First-principles data

When monoclinic Os2Se5 (C2/m) is calculated with r2SCAN meta-GGA (remark: doubtful), the density of states N(E) averaged over approximately EF ± 0.2 eV is 0.379 states/eV per atom.

When orthorhombic Zr3Pd5AuAl3 (Imm2) is calculated with AM05 (remark: doubtful: it includes the strain energy of another functional's geometry), the formation energy from the elements is -0.77 eV atom⁻¹.